Crystal & Case & Functional & Remark & O 1s core ionization energy (relative to the vacuum level of the surface with no adsorbate, calibrated using one experimental peak) [eV] & Oxygen 1s core-electron binding energy shift (ΔCEBE) from the same level in the substrate [eV] \\
\hline
hydroxyl-covered monoclinic ZrO$_{2}$($\bar{1}$11) with a bridging OH density of 4.5 × 10¹⁴ cm⁻² & surface O atom (bonded to 3 Zr, and to Mg of the adsorbate; 0.8 Å below the adsorbate-free surface's top heavy atom) beside intact adsorbed MgCp2, adsorbed at a surface density of 0.75 × 10¹⁴ per cm² & HSE06 ΔSCF on r²SCAN+rVV10 geometries & its lab check passed, but had no case like this; partly dissociated, with a bond stretched by over 18%; a bond of the surface opens & 534.41 & -0.23 \\